PBEsol run on La2NiLiGe4 (space group Amm2) finished: density of states within about 0.2 eV of the Fermi level = 0.347 states/eV per atom